DFT results

Tl5Cl3Br2 (space group C2/m), (010) surface, 4.4 Å film; LDA; valence band maximum below the vacuum level 5.76 eV
TiNb2 (space group I4/mmm), (101) surface, 12.4 Å film; LDA (remark: doubtful: it includes the strain energy of another functional's geometry); surface energy γ 2.25 J/m^2
WMo (space group Amm2), (010) surface, 4.4 Å film; r²SCAN; mean nearest-neighbor separation 2.561 angstrom; z$_{max}$ − z$_{min}$ of the slab's atomic positions 2.065 angstrom; shortest nearest-neighbor distance 2.551 angstrom
Hg7Se2Te5 (space group Cm), neutral Hg-on-Te antisite (site 4 of 5), 42-atom cell; r²SCAN; mean outward relaxation of the nearest neighbours around the defect 0.047 angstrom; largest atomic shift in the host crystal 0.314 angstrom
geikielite (MgTiO3) (space group R-3), Mn substituting for Ti, 1 in 14; PBEsol; net spin magnetization integrated over the cell 3 μ_B; largest local magnetic moment (spin contribution) 2.474 μ_B
AlGaNAs (space group #17), v$_{Al}^{×}$, 32-atom cell; HSE06; electronic density of states near the Fermi level (within about 0.4 eV) 0.138 states/eV per atom
CuNiSbS3 (space group P212121), (010) surface, 11.1 Å film; LDA; valence band maximum below the vacuum level 5.21 eV
GaKSe$_{2}$ (space group #15), (001) face, 16.1 Å film; SCAN+rVV10 (remark: doubtful: it includes the strain energy of another functional's geometry); surface energy γ 0.40 J/m^2
Bi$_{3}$TeS$_{2}$ (space group #164), v$_{Bi}^{×}$ (next to 6 S), 48-atom cell; r2SCAN+D4; theoretical gap between the highest occupied and lowest unoccupied levels 0.000 eV
CaSr$_{8}$ (space group #139), (001) face, 8.8 Å film; r²SCAN; electronic density of states near the Fermi level (within about 0.2 eV) 1.227 states/eV per atom
YInSe3 (space group P3m1), sheet, 1 layer; mTASK (remark: doubtful); E$_{vac}$ − E$_{CBM}$ 5.87 eV
Al$_{5}$Mo (space group #167), Pt$_{Mo}$, 1 in 8; optB88-vdW; electronic density of states near the Fermi level (within about 0.4 eV) 0.305 states/eV per atom